First-principles data

## layered hexagonal AlN doped with 20.8 cat% B, held flat, relaxed lattice parameters and positions (zero stress), one Al₃₈B₁₀N₄₈ SQS, no configurational averaging
r²SCAN results
remark: the same calculation in HSE06 missed its lab check
calculated bandgap energy (counting any defect levels): 3.79 eV

## transition state of the gas-phase reaction Ru(tmm)(CO)2 + Si(CH3)(OSiH3)3 → Ru(Si(OSiH3)3)(CH3)(tmm)(CO)2, singlet path; second reactant: a molecular model of a methyl; surface modeled: a low-k organosilicate; tmm: trimethylenemethane
ωB97X-D3(BJ) results
Si-C distance (breaking bond): 1.97 Å
Mayer bond index of the breaking Si···C bond: 0.79
Ru-Si distance (forming bond): 2.66 Å
BO_Mayer(Ru–Si) of the forming bond: 0.36
Ru-C distance (forming bond): 2.38 Å
BO_Mayer(Ru–C) of the forming bond: 0.36

## p(2×1)-O/Mo(110) (0.5 ML, threefold hollow), F atom (bonded to B, and to Mo of the surface) of intact adsorbed BF3, surface coverage 0.89 nm⁻²
r²SCAN+rVV10 results
d_F-B: 1.49 Å
adsorbate–substrate bond distance d(F–Mo): 2.22 Å
height relative to the topmost heavy atom of the surface before adsorption: 1.1 Å

## fluorite-type CoSi₂, substitutional Cr on the Co site
r²SCAN results
remark: not checked against measurements
lowest eigenvalue of the elastic dipole tensor (positive for lattice expansion): 3.8 eV
intermediate principal elastic dipole component (sign convention: positive = expansive): 11.6 eV
largest eigenvalue of the defect force-dipole tensor (positive when the defect expands the lattice): 11.6 eV

## polar orthorhombic (Pca21) HfO2 with Se on 6.25% of the anion sites, Hf₃₂O₆₀Se₄ supercell, zero stress
r²SCAN+rVV10 results
remark: not checked against measurements
a: 5.297 Å
b: 5.121 Å
lattice parameter c: 5.108 Å

## TaReSi [Ima2], r2SCAN structure, axes c < a < b
LAK results
ballistic conductance per unit area across the (001) plane: 0.106 ×10¹⁵ S/m²
ballistic conductance per unit area across the (100) plane: 0.140 ×10¹⁵ S/m²
ballistic conductance per unit area across the (010) plane: 0.160 ×10¹⁵ S/m²
ballistic conductance per unit area across the (110) plane: 0.145 ×10¹⁵ S/m²
ballistic conductance per unit area across the (101) plane: 0.143 ×10¹⁵ S/m²
ballistic conductance per unit area across the (011) plane: 0.134 ×10¹⁵ S/m²

## TaPt3 [P21/m], r2SCAN structure, axes a < b < c
r²SCAN + spin-orbit coupling results
⟨vF⟩: 3.70 ×10⁵ m/s

## missing O atom near the interface of an Al₂O₃ film on Al₀.₂₅Ga₀.₇₅N(0001), 2.7 Å deep in a-Al₂O₃ on Ga-face Al₀.₂₅Ga₀.₇₅N (0001), interface 1, 4 Al neighbours, Fermi level at the Al₀.₂₅Ga₀.₇₅N valence-band maximum, chemical potential from the O₂ molecule
HISS results
remark: one site in one model; includes a wider rearrangement of the stack; not checked against measurements
E_form(q = 0): 5.97 eV

## bond scission of adsorbed SiHF₃ that gives SiHF₂* and F* on iridium (111)
rev-vdW-DF2 results
remark: it probably has a faster way to split
d(Si–F) at the transition state for the bond being cleaved: 1.72 Å
modulus of the imaginary harmonic frequency of the transition structure on a rigid slab: 168 cm^-1
net Bader charge on the adsorbate in the activated complex: -0.22 e
ZPE correction to Ea,fwd: -0.03 eV

## substitutional W on an Ga site with added H near the amorphous Al₂O₃/amorphous InGaZnO₄ interface, a-InGaZnO₄ side of interface 1, d = 0.5 Å
r²SCAN results
remark: one site in one model; includes a wider rearrangement of the stack; the passivant doesn't stay bonded at the defect; not checked against measurements
binding energy with respect to atomic H (positive = exothermic binding), q = +3 → +3: 0.80 eV
H binding energy with EF at the valence band edge of a-InGaZnO₄ (free-atom reference, positive = bound): 3.81 eV
hydrogen binding energy (positive when bound, relative to the free atom) for a midgap Fermi level in amorphous InGaZnO₄: 3.06 eV
energy required to remove the H atom to a free atom, with the Fermi level at the CBM of amorphous InGaZnO₄: 2.30 eV

## HF on the bare ZrN(100) surface, coverage 0.73 per nm², reacted: split into F (on Zr) and H (on Zr), 1 F-H bond opened
r²SCAN+rVV10 results
remark: the program warned about an electronic state
adsorbate Bader charge (all original atoms): -1.38 e
Δφ upon adsorption: 0.91 eV

## SiO₂ on fully relaxed (001) Si₀.₂₅Ge₀.₇₅, Ge atom (bonded to 1 Si at 2.41 Å and 3 Ge at 2.44 to 2.48 Å; 1.9 Å into the Si0.25Ge0.75 from the interface) in a stack
HSE06 ΔSCF results
remark: atoms' shifts narrowly missed their lab check; one small model of the interface; the alloy is an ordered stand-in
ΔBE(Ge 2p) vs. the Si₀.₂₅Ge₀.₇₅ interior mean: 0.00 eV

## amorphous InGaZnO_x (In/Ga/Zn molar ratio 5/1/3), O atom (of a hydroxyl; neighbours In at 2.24 Å (which has 6 O), In at 2.31 Å (5 O), In at 2.33 Å (6 O); H at 0.982 Å; 0.98 Å from the defect) at interstitial H (charge -1; as a hydroxyl; nearest metals In at 2.4 Å, In at 2.6 Å, In at 2.6 Å, Ga at 2.7 Å and In at 3.0 Å)
r²SCAN results
remark: not checked against measurements; a learned potential made the glass; the structure isn't a minimum in HSE06; it may ionize in a larger cell; metals trap two of the electrons, and in HSE06 such forms are almost never as stable as charge +1; without the cell's charged background, about 0.2 eV higher per unit of positive charge; with the core hole its sign may differ
initial-state O 1s core-level binding energy shift relative to the O average in the defect-free film: 0.65 eV
initial-state O 1s core-level binding energy shift relative to the same atom in the defect-free structure: 0.69 eV

## SiHF₃ on (110)-oriented tetragonal MoSi₂ with a mixed Mo/Si terminating layer
rev-vdW-DF2 results
remark: this method missed its lab check
adsorption energy E_ads (negative = bound): -1.10 eV
energy of formation from HF(g), SiH₄(g) and H₂(g): -5.01 eV

## H-covered Si(001)-2×1, strained by +1.5% in its plane, neutral Sn atom on Si's site, 2.44 nm² cell
r²SCAN+rVV10 results
remark: this method missed its lab check
segregation energy from the ninth atomic layer to the sixth atomic layer (negative if favourable): -0.01 eV

## dehydrated amorphous SiO₂ surface exposing strained silicon atoms and bearing 1.4 free OH groups per square nanometer, Si atom (in SiH3; bonded to 3 H, and to O of the surface) of reacted trisilylamine (split into H6NSi2 (on Si) and SiH3 (on O)), surface coverage 0.69 nm⁻²
r²SCAN on r²SCAN+rVV10 geometries results
remark: one small patch, and a learned potential made the glass; the surface is metastable, as it has a lower form; other products may be lower
Bader atomic charge q(Si) in the electronic ground state: 2.79 e
Si Bader charge (core-hole state, incl. hole charge): 2.18 e
gain in QTAIM electron population of the adsorbate due to the core hole (exaggerates the charge transfer): 0.26

## WCl₅ on the Si(100)-(2×1):H surface, one H on every dimer atom, undissociated, 0.85 molecules/nm²
r²SCAN+rVV10 results
net atoms-in-molecules (Bader) charge on the adsorbate: -0.19 e
VL shift upon adsorption: 0.64 eV
absolute Hirshfeld spin moment of the adsorbate: 0.99 μ_B

## amorphous InGaZnO_x (In/Ga/Zn molar ratio 1/3/6), O atom (bonded to 2 Ga and 1 Zn at 1.83 to 1.91 Å), undefected host, quenched structure no. 1
HSE06 on r²SCAN geometries results
remark: such values missed their lab check; a learned potential made the glass
¹⁷O QCC (C_Q): 4.88 MHz

## C [#227], N interstitial, charge 0, spin 1/2, about C2v symmetry, nucleus: N with 3 C at 1.27 to 1.38 Å, part of the defect, 1.27 Å from the atom with the most spin
r²SCAN on HSE06 geometries results
e²Qq/h (¹⁴N): -7.26 MHz
local spin population from Voronoi analysis: 0.006 electrons

## atomic Cl adsorbed on bare NiAl(110), coverage 1.08 per nm²
r²SCAN+rVV10 results
remark: this method missed its lab check
adsorption energy (negative if bound): -3.41 eV
E_ads (vs. ½ Cl₂): -2.10 eV

## 4H-SiC [P63mc], Ta on Si's site, on the 2a site with 4 C neighbours at a mean 1.88 Å
r²SCAN with HSE06 band edges + a polaron self-interaction correction results
remark: such peaks were too low in GaN
emission maximum assuming radiative hole capture by a center of charge 0: 2.00 eV

## 180° ferroelectric domain wall on (100) in tetragonal BaTiO₃, in-plane strain η1 = η2 = -0.5% (Voigt), polar axis along 3
HSE06 on r²SCAN+rVV10 geometries results
remark: not checked against measurements
domain wall energy per unit area: 13.3 mJ/m²

## zircon-type HfSiO₄, K interstitial
r²SCAN results
remark: this charge state isn't settled
potassium Bader net charge at a total defect charge of -1: 0.73 e

## polar orthorhombic (Pca21) ZrO2 with La on 6.25% of the cation sites and compensating vacancies on 1.56% of the O sites, (111) film at -2% biaxial strain, one quasi-random Zr30La2O63 cell
r²SCAN+rVV10 results
density ρ: 6.144 g/cc
effective frequency of the polar phonons: 294 cm^-1

## monoclinic ZrO2 [P21/c], Re on Zr's site, net spin 2 μB at charge -1 and 1 μB at charge -2, in a metastable form at charge -1
r²SCAN + one-dimensional multiphonon theory with HSE06 coupling results
remark: one charge is never the lowest (negative U); the spin is unsure; such values missed their lab check badly, and real capture can be far faster
electron trapping cross-section at 300 K, direct multiphonon mechanism, trap charge -1 before capture: 6.1e-18 cm²

## germanium dangling bond back-bonded to three germanium atoms near the interface of GeO₂ with Ge(001), 0.9 Å into the Ge from interface 1, total charge +1, reaction: Ge-H + H in a bond of the channel → bare Ge + H2
r²SCAN results
remark: one path at one site in one model; an end point may not be fully relaxed; more than one step, with one saddle converged; the path dips below its end; the reactants have a lower arrangement; a lower spin state wasn't relaxed; only H's modes are counted; not checked against measurements
zero-point energy of the transition state minus that of the reactant state, with hydrogen: -0.057 eV
ΔZPE of the forward barrier for D: -0.040 eV
zero-point vibrational energy correction to the reverse activation barrier, ordinary hydrogen (¹H): -0.054 eV
zero-point contribution to the barrier of the back reaction with deuterium: -0.038 eV
ΔZPE of reaction for H: -0.003 eV
ZPE correction to the reaction energy (D): -0.002 eV

## bare Cu(111) surface, reaction [C6H6N]* + HfCp2Cl2 → Cl* + [C6H6N]Hf(C5H5)2Cl (HfCp2Cl2 = dichlorobis(cyclopentadienyl)hafnium) at a full inhibitor layer of aniline (bound by aniline → C6H6N* + ½ H2; 5.4 per nm²), lateral cell area 1.48 nm², under 10 Pa of gas
transition-state theory on r²SCAN+rVV10 results
remark: not checked against measurements; a surface atom is drawn up, over an unknown barrier; with estimated vibrations
Arrhenius-form activation energy for release of the gaseous product from the surface at 250 °C: 1.14 eV
log10 of the product desorption prefactor in s⁻¹ (250 °C): 18.7
log10 k_des (k_des in s⁻¹) for the gaseous product at 250 °C: 7.7

## F adatom on the Al-terminated (110) surface of Al₃Ti
rev-vdW-DF2 results
ΔZPE of adsorption: 0.04 eV
net QTAIM charge on the adsorbate: -0.99 e
work-function difference between the surface with and without the adsorbate, one adsorbate per 1.4 nm²: 0.04 eV
wavenumber of the stiffest harmonic adsorbate mode: 349 cm^-1

## amorphous InGaZnO4 of low density (4.75 g/cm³), O atom (bonded to 2 In and 1 Ga; 3.47 Å from the defect) at an O vacancy (charge +2; the missing O was bonded to 2 In and 1 Ga; nearest metals Ga at 1.7 Å, In at 2.5 Å, In at 2.7 Å, Zn at 3.1 Å and In at 3.4 Å)
r²SCAN results
remark: not checked against measurements; a learned potential made the glass; without the cell's charged background, about 0.2 eV higher per unit of positive charge; with the core hole its sign may differ
initial-state O 1s core-level binding energy shift relative to the O average in the defect-free film: 0.04 eV
initial-state O 1s core-level binding energy shift relative to the same atom in the defect-free structure: 0.21 eV

## Cd + Ta system (two neutral atoms in free space), most stable electronic state found within the spin-unrestricted approach
scalar-relativistic r²SCAN results
number of spin-up minus spin-down electrons with the atoms 1 Å apart: 5
number of spin-up minus spin-down electrons with the atoms 1.1 Å apart: 5
number of spin-up minus spin-down electrons with the atoms 1.2 Å apart: 5
number of spin-up minus spin-down electrons with the atoms 1.3 Å apart: 5
number of spin-up minus spin-down electrons with the atoms 1.4 Å apart: 5
number of spin-up minus spin-down electrons with the atoms 1.5 Å apart: 5

## CH₂CCH₂ adsorbed on the (100) facet of RuAl with Al as the terminating layer
detailed balance with unit sticking on r²SCAN+rVV10//rev-vdW-DF2 results
remark: the same calculation in rev-vdW-DF2 missed its lab check on binding energies
log10 of the desorption rate constant in s⁻¹ at 200 °C: -0.3
log10 of the desorption rate constant in s⁻¹ at 300 °C: 2.8
log10 of the desorption rate constant in s⁻¹ at 400 °C: 4.9

## gaseous W(CO)4(SMe2), name: tetracarbonyl(dimethyl sulfide)tungsten
ωB97M-V//ωB97X-D3(BJ) results
remark: not checked against measurements
vertical ionization potential: 7.24 eV
ionization energy (adiabatic): 6.94 eV
vertical first electron affinity: 1.14 eV
adiabatic electron affinity (AEA): 1.34 eV
anion VDE: 1.68 eV